Computed values

Within r2SCAN+rVV10, Na4SnO4 (I-4) (remark: the crystal is unstable) is found to have a V_ox vs. Na of 0.16 V, a reductive stability limit versus sodium metal of 1.07 V and a width of the electrochemical stability window vs. Na of -0.91 V.